Calculated properties

Rb₂NaBiBr₆ [P2₁/c, #14] | HSE06 hybrid DFT | calculated bandgap: 4.09 eV